non-crystalline SiO$_2$ with 4.1 surface OH groups per square nanometer, tetrakis(dimethylamido)zirconium adsorbed on a full inhibitor layer of (dimethylamino)trimethylsilane (bound by SiMe3(NMe2) + H* → SiC3H9* + C2H7N; 2.8 per nm²), 1.45 nm² supercell by transition-state theory on ωB97M-V//r2SCAN+rVV10 (remark: not checked against measurements; one patch of a glass that a learned potential made; the slab has a lower form; with estimated vibrations) → Arrhenius E$_{des}$ for intact molecular desorption at 250 °C 0.77 eV, log10 of the rate constant for non-dissociative desorption in s⁻¹ at 150 °C 9.8, log10 of the rate constant for non-dissociative desorption in s⁻¹ at 250 °C 11.6, log10 of the rate constant for non-dissociative desorption in s⁻¹ at 350 °C 12.7